DFT results

Compound  Space group  System  Functional  Lattice constant a [Å]  Lattice constant c [Å]  Density [g/cm³]  Mean distance to the nearest neighbour [Å]  Shortest distance from Cr to its first shell of neighbours [Å]  Longest distance from Cr to its first shell of neighbours [Å]
trigonal WCrS2Se2  P3m1  under biaxial strain of -3% in the (0001) plane  PBE+D3(BJ)  3.066  12.45  7.504  2.374  2.279  2.402